monoclinic KNaH₄N₂ in Pm, under 1.5 GPa pressure
functional: DFT (PBE)
mean atomic volume: 11.7 Å³ per atom

trigonal TaNbCN in P3m1
functional: r2SCAN meta-GGA
mean atomic volume: 11.2 Å³ per atom

FeCoB2 in Pmn21, +1.5% uniaxial strain along [010]
functional: CHGNet 0.3.0 (machine-learned potential)
mean atomic volume: 7.9 Å³ per atom

RbC8 in P6/mmm, +3% biaxial strain in the (0001) plane
functional: DFT (PBEsol)
mean atomic volume: 13.9 Å³ per atom